crystal  space group  case  method  result
CdAl4Sb4S  R3m  O-on-Sb substitution, Wyckoff 3a (0, 0, 0.95), at the chemical potential limit that most favors the defect  r2SCAN+rVV10 with HSE06 band edges  defect formation energy E^f for a mid-gap Fermi level 3.09 eV
(10-1) Cs3AlTe3 surface  P2_1/c  outermost layer Te, subsurface Cs, Cs, Cs and Al  r2SCAN+rVV10  surface energy γ 0.28 J/m2
(100) La6Mg5Ga surface  Cmmm  outermost layer La6Mg5Ga, subsurface La6Mg5Ga  r2SCAN  E_vac − E_F 3.24 eV
AsPO5  P212121  (011) surface, ending in O over O, P and 2 O, from the bulk band edges  HSE06  E_vac − E_CBM 5.23 eV